Computed values

bare Mo(110), reaction C4H10N* → C4H9N + H* at a full inhibitor layer of butylamine (bound by BuNH2 → C4H10N* + ½ H2; 5.9 per nm²), 1.54 nm² cell
functional: rev-vdW-DF2//r2SCAN+rVV10
remark: r2SCAN+rVV10 missed its lab check on layers' densities and losses
reaction energy to the adsorbed products: -0.20 eV
ΔEr (gaseous product desorbed): 1.77 eV
desorption energy of the gaseous by-product: 1.96 eV